Calculated properties

| compound | case | functional | remark | result |
|---|---|---|---|---|
| single molybdenum adatom on Cu(100) whose surface layer is a quarter Au | - | transition-state theory on PBEsol with r2SCAN+rVV10's prefactor | not checked against measurements; the adatom is metastable, as it's lower once it enters or rearranges the surface; the added element's arrangement is assumed | rate per path of hopping in the easiest direction (25 °C) 3400 s⁻¹; rate per path of hopping in the easiest direction (100 °C) 240000 s⁻¹; rate per path of hopping in the easiest direction (250 °C) 3e+07 s⁻¹; rate per path of hopping in the easiest direction (400 °C) 4.3e+08 s⁻¹ |
| the gas-phase reaction Y(NEt2)3 → Y(NEt2)2 + NEt2 | - | CCSD(T)//PBE0-D3(BJ) | not checked against measurements | bond dissociation enthalpy at 298 K 368.8 kJ/mol |
| isolated system of one neutral chromium atom and one neutral arsenic atom | unrestricted formalism, lowest electronic state obtained | scalar-relativistic LDA | unlike r2SCAN's | net number of unpaired spins (1.2 Å apart) 3; net number of unpaired spins (1.3 Å apart) 3 |
| bare Si0.5Ge0.5(100), with buckled dimers (p(2×2)) | O atom (bonded to C, and to Si of the surface) of intact adsorbed hexafluoroacetylacetone (enol), coverage 0.82 per nm² | r2SCAN ΔSCF on r2SCAN+rVV10 geometries | its lab check passed, but had no case like this; one random arrangement of the alloy | core-level O 1s binding energy (from the vacuum level of the adsorbate-free surface, calibrated to one measured line) 537.35 eV |
| substitutional aluminum on an nickel site in a-Ni55W45 | sample mean, one value per site | DFT (r2SCAN) | a learned potential made the glass | Bader charge of Al 1.90 e; Bader volume of Al 5.4 Å³; magnetic moment of Al 0.0 μB; distance from Al to its nearest atom 2.34 Å |
| Ru(0001), with a quarter layer of O in hcp hollows (2×2) | Cl atom (in Cl3MoO; bonded to Mo, and to Ru of the surface; one of 2 alike) of reacted MoOCl4 (split into Cl3MoO (on O and Ru) and Cl (on Ru)), coverage 0.99 per nm² | RPBE ΔSCF on r2SCAN+rVV10 geometries | its lab check passed, but had no case like this; other products may be lower | core-level Cl 2p3/2 binding energy (from the Fermi level, calibrated to one measured line) 198.35 eV |
| a-SiO2 terminated by OH at an areal density of 4.1 nm⁻² | band of the O-H stretch of weakly hydrogen-bonded OH bonded to Si (one mode per cell) at the reacting site after the step O-H* + SiMe3Cl → O-SiMe2Cl* + CH4, simulation cell of 1.5 nm² | r2SCAN+rVV10 | one small patch, and a learned potential made the glass; the product may have lower forms | mean length of the stretching bonds 0.972 Å; Cartesian force constant between the bond's two atoms (along the bond) 44.1 eV/Å²; hydrogen-bond length from H to Cl 2.22 Å |
| isolated system of one neutral zirconium atom and one neutral platinum atom | lowest electronic state found, head-on collision, vs. center-of-mass energy | scalar-relativistic LDA | not checked against measurements; lacks spin-orbit coupling, which matters here | distance of closest approach (at 1 eV) 1.683 Å; distance of closest approach (at 3 eV) 1.645 Å; distance of closest approach (at 10 eV) 1.547 Å; distance of closest approach (at 30 eV) 1.393 Å; distance of closest approach (at 100 eV) 1.169 Å |
| a-HfO2 with an OH site density of 6.7 sites/nm² | reaction [C5H13O2Si]* + Ru(EtCp)2 → EtCp* + [C5H13O2Si]Ru(EtCp)* (Ru(EtCp)2 = bis(ethylcyclopentadienyl)ruthenium) at a full inhibitor layer of trimethoxy(propyl)silane (bound by Si(nPr)(OMe)3 + H* → SiC5H13O2* + CH4O; 2.5 per nm²), supercell area of 1.19 nm² | ωB97M-V//r2SCAN+rVV10 | not checked against measurements; from a constrained structure, not a true saddle; one patch of a glass that a learned potential made | transition-state energy (relative to the separated reactants) 3.94 eV; activation barrier (from the adsorbed state) 4.82 eV |
| isolated system of one neutral aluminum atom and one neutral cesium atom | unrestricted formalism, lowest electronic state obtained | scalar-relativistic PBE0 | unlike r2SCAN's | net number of unpaired spins (0.8 Å apart) 2; net number of unpaired spins (1 Å apart) 2 |
| sapphire (Al2O3) | N_i center | r2SCAN with HSE06 band edges | a lower state may be missing; the guest may have taken a host atom's site; a further charge may be stable | lowest stable charge -3 e |
| isolated system of one neutral beryllium atom and one neutral selenium atom | collision treated classically, repulsive wall only, lowest state found, as a function of relative translational energy | scalar-relativistic CCSD(T) | not checked against measurements | momentum-transfer cross section (at 100 eV) 2.04 Å²; momentum-transfer cross section (at 300 eV) 1.06 Å²; momentum-transfer cross section (at 1000 eV) 0.457 Å²; momentum-transfer cross section (at 3000 eV) 0.174 Å² |
| the reaction PH2* → PH* + H* on Si-terminated PtSi(011) (axes b < a < c) | - | r2SCAN+rVV10//rev-vdW-DF2 | the same calculation in rev-vdW-DF2 missed its lab check; the barrier may be too low, as DFT didn't follow the whole path | activation barrier from the adsorbed reactant 0.92 eV |
| AlClI3 adsorbed on Al-terminated θ-CuAl2(001) | - | rev-vdW-DF2 | an adsorbate has partly split; some starts fell apart, so it may be short-lived | net Bader charge on the adsorbate -1.64 e; work function change on adsorption (one adsorbate per 1.46 nm²) 0.80 eV; highest harmonic wavenumber of the adsorbate 355 cm-1 |
| Si(nPr)Cl3 adsorbed on bare β-Mo2N(001) | undissociated, 0.69 molecules/nm² | r2SCAN+rVV10 | the surface is metastable, as it has a lower form; at best metastable, as a reacted form is lower in r2SCAN+rVV10; a bond of the surface opens | net Bader charge on the adsorbate 0.03 e; work function change on adsorption -0.06 eV |
| B substituting for Si at the coincidence interface of B20 CoSi(001) with Ti-terminated TiN(111) | solute coverage 1 atom per 1.15 nm², 6:15 coincidence cell, 0° rotation, TiN strained 1.5% and -2.4% | DFT (PBEsol) | the same calculation in r2SCAN missed its lab check; an idealized interface, with no sites tried inside the TiN; the interface was relaxed in a higher electronic state; the conductor would break within itself first | Rice-Wang change in the work of separation per solute atom (negative if embrittling) (solute on the CoSi fracture surface) 0.95 eV |